Simulation summary

Calculations on Ga2AlAs2P (No. 119) with DFT (PBE) yield a harmonic average of the effective mass of holes over crystal directions of 0.158 mₑ, a shear modulus (VRH average) of 43.43 GPa, a Hill Young's modulus EH of 107.4 GPa, a C11 of 133.4 GPa and a C12 of 22.53 GPa.